When orthorhombic MgHgS2 (Pna21, no. 33) is calculated with DFT-PBEsol, the compression modulus is 58 GPa.
When tetragonal Mg2Ir2Si (P4/mbm, no. 127) is calculated with DFT-HSE06, the near-Fermi-level density of states (DOS, window half-width ≈ 0.4 eV) is 0.306 states/eV per atom.
When PtTeSe4 (P-1) is calculated with HSEsol, the computed VBM–CBM gap is 0.00 eV.
We ran HSEsol on a (110)-oriented tetragonal CaHf4Zn5 surface (P4/mmm, no. 123) (7.0 Å thick film) and found that its near-Fermi-level density of states (DOS, window half-width ≈ 0.2 eV) is 0.581 states/eV per atom.
When CaLaSe2 (P4/mmm) is calculated with DFT-PBEsol, the compression modulus is 65 GPa.
We ran DFT (LDA) on Nb2WSiGe (Pmc21) and found that its formation energy per atom is -0.39 eV/atom.
We ran DFT-r2SCAN on a neutral As monovacancy in triclinic PtPd8As2 (P-1, no. 2) (33 atoms per supercell) and found that its mean radial shift ⟨Δr⟩ of the defect's first neighbours (negative if inward) is -0.038 Å and its largest displacement magnitude among host-lattice atoms is 0.172 Å.
When S substituting for I in SbSeI (P21/c) (1 in 12) is calculated with rev-vdW-DF2, the lattice parameter a is 4.117 Å, the unit-cell parameter b is 10.46 Å, the lattice parameter c is 8.740 Å, the ⟨d⟩ from the doped site to its 2 NNs is 2.555 Å and the relative change in mean atomic volume is -0.937 %.
When the (110) surface of Ag6ZnSn2 (Immm) (8.5 Å film) is calculated with DFT-PBEsol, the specific surface energy is 0.54 J/m^2.
When antiperovskite Sr3SnO (Pm-3m) is calculated with DFT-PBEsol, the computed E_gap (HOMO-LUMO) is 0.000 eV.
We ran HISS on rhombohedral Mn2Cr3AlSe8 (R-3m, no. 166) and found that its computed largest eigenvalue gap in the neighborhood of the Fermi level is 1.451 eV, its computed E_gap (HOMO-LUMO) is 1.451 eV and its largest single-site spin moment (m_max) is 4.532 μ_B.
We ran BEEF-vdW on a (110)-oriented tetragonal Mg4La5Al surface (P4/mmm, no. 123) (10.9 Å thick film) and found that its workfunction is 3.31 eV.
We ran r2SCAN+D3(BJ) on monoclinic SnSTe (P21/c, no. 14) (remark: doubtful: two programs disagree under rev-vdW-DF2) and found that its lattice parameter a is 7.414 Å.
When the (110) surface of Pt4PdZn5 (P4/mmm) (8.0 Å film) is calculated with DFT-r2SCAN, the computed VBM–CBM gap is 0.00 eV.
When orthorhombic Y4As2PSb (Cmmm, no. 65) is calculated with DFT-PBEsol, the formation energy per atom is -1.50 eV/atom.
We ran DFT-HSE06 on a neutral Zn monovacancy (site 2 of 5) in trigonal RhZn15 (P312, no. 149) (48 atoms per supercell) and found that its near-Fermi-level density of states (DOS, window half-width ≈ 0.4 eV) is 0.219 states/eV per atom.
When a neutral I monovacancy (4-fold site) in rhombohedral Na2YAgI6 (R3, no. 146) (30 atoms per supercell) is calculated with vdW-DF2, the total spin magnetic moment of the cell is 1 μ_B and the largest single-site spin moment (m_max) is 0.205 μ_B.
When monoclinic Y3ScPt4Ag4 (Cm, no. 8) is calculated with PET-MAD-S 1.6 (machine-learned potential), the Hill shear modulus is 37.71 GPa, the E_Hill is 101.1 GPa, the maximum phonon frequency at Γ (simulation cell) is 189.1 cm-1, the Hill-averaged Poisson ratio is 0.340, the longitudinal sound velocity v_l (polycrystalline) is 3.818 km s⁻¹ and the S-wave velocity of the polycrystalline material is 1.879 km s⁻¹.
We ran DFT-HSE06 on tetragonal NiPdCu4Zn6 (I4/mmm, no. 139) and found that its computed VBM–CBM gap is 0.00 eV.
When B substituting for Si in monoclinic lanthanum oxyorthosilicate (P21/c, no. 14) (1 out of 4) is calculated with DFT-HSE06, the lattice parameter a is 9.169 Å, the unit-cell parameter b is 7.709 Å, the lattice parameter c is 6.969 Å, the ⟨d⟩ from the doped site to its 4 NNs is 1.477 Å and the relative change in mean atomic volume is -1.346 %.
When a (11-20)-oriented hexagonal InAu2Sb surface (P-6m2, no. 187) (8.6 Å thick film) is calculated with DFT-r2SCAN, the workfunction is 4.54 eV.
When a (010)-oriented monoclinic Ti2Nb3N5 surface (C2/m, no. 12) (8.6 Å thick film) is calculated with DFT-r2SCAN, the specific surface energy is 1.30 J/m^2.
When CsRb2Ag3As2 (R-3m) is calculated with DFT-PBEsol, the average volume per atom is 29.6 Å^3/atom.
We ran r2SCAN+rVV10 on a neutral Se monovacancy (next to 1 In and 3 Ti) in tetragonal CuTi4InSe8 (I-4m2, no. 119) (28-atom cell, chemical potentials of the pure elements) and found that its defect formation energy is 2.07 eV.